Calculated properties

At the LDA level, an isolated sheet of BN (boron nitride) (#187) (4-layer) (remark: doubtful) shows an E_vac − E_CBM of 1.91 eV. In the lab, BN (cubic, F-43m) shows an electron affinity of -0.3 eV.

At the r²SCAN+D3(BJ) level, an isolated sheet of GeAsSe (#52) (2-layer) shows an E_vac − E_CBM of 3.79 eV.

At the HSE06@PBE level, an isolated sheet of Bi₂Te₂S (#160) (2-layer) (remark: doubtful) shows an E_vac − E_CBM of 3.91 eV.

At the PBE level, anatase-type zirconia(001) surface (16.2 Å thick) shows an E_vac − E_CBM of 2.84 eV. Experiment gives ZrO2 (phase not stated) an electron affinity of 2.07 eV.

According to HSE06, the (110) surface of rock-salt PbSe (Fm-3m) (8.8 Å film) has an E_vac − E_CBM of 3.38 eV. Measurements on PbSe (Fm-3m) find an electron affinity of 4.2 eV.

According to PBEsol, the (100) surface of alpha-PbO2-type GeO2 (Pbcn) (6.5 Å film) has an E_vac − E_CBM of 6.48 eV.

At the r²SCAN+rVV10 level, an isolated sheet of BiSbTe₃ (#12) (2-layer) shows an E_vac − E_CBM of 4.33 eV.

According to PBEsol, the (100) surface of titanium dioxide(B) (17.5 Å thick) has an E_vac − E_CBM of 4.73 eV. Experiment gives TiO2 (phase not stated) an electron affinity of 4.1 eV (from conduction band minimum versus vacuum).